ZnO, N_O-V_Zn associate, charge 0, spin 1/2, about C1 symmetry, nucleus: Zn with 4 O at 1.93 to 2.07 Å, 2.9 Å from the atom with the most spin / PBEsol on HSE06 geometries (remark: this charge is never the stable one; the isotropic part lacks core polarization) / isotropic hyperfine coupling constant of ⁶⁷Zn 3.32 MHz / Zn-67 anisotropic HFCC A_dip (A∥ = A_iso + 2A_dip) 0.73 MHz